Simulation summary

Task: estimate the B2GP-PLYP-D3(BJ)//ωB97X-D3(BJ) result for the gas-phase dissociative electron attachment e⁻ + TaO(OH)(OtBu)2 → TaO(OtBu)2⁻ + OH (remark: not checked against measurements).
Answer: 0 K thermochemical threshold energy 4.54 eV

Q: What does DLPNO-CCSD(T)/CBS//B3LYP-D4 plus ωB97M-V/SMD solvation give for the aqueous reaction in which H2O2 combined with HCl oxidizes the silicon–silicon bond of SiH(OH)2-SiH3 (a molecular model of silicon) (microsolvated by 3 additional waters, 1 M etchant with its components preassociated, oxidation via a stepwise route) (remark: this method missed its lab check)?
A: The overall free-energy barrier ΔG‡ (25 °C, largest climb from the reactants or any earlier minimum) is 81.5 kJ/mol and the log10 of the pseudo-first-order Eyring rate constant per bond in s⁻¹ at 25 °C and 1 mol/L preassociated etchant is -1.5.

Q: What does r²SCAN-D4/SMD//B3LYP-D4 give for the aqueous oxidation of the Si-Si bond of Si(SiH3)(OH)2-SiH3 (a cluster model of silicon) by Br2 (3 further explicit waters, etchant at 1 mol/L, one-step oxidation) (remark: this method missed its lab check)?
A: The overall free-energy barrier ΔG‡ (25 °C, largest climb from the reactants or any earlier minimum) is 32.7 kJ/mol and the lg(k/s⁻¹) per bond from Eyring theory at 25 °C and c(etchant) = 1 mol/L is 7.1.

Q: What does r²SCAN give for Ge on the Zr site next to an O interstitial in m-O2Zr (charge +1, C1 symmetry, atom: the defect's O, with 1 O and 2 Zr as neighbours)?
A: The largest wavenumber from the one-atom partial Hessian (rest of the lattice frozen) is 804 1/cm, the middle principal Einstein frequency of the atom with the rest of the lattice held fixed is 429 1/cm and the lowest vibrational wavenumber from the single-atom partial Hessian (all other atoms frozen) is 246 1/cm.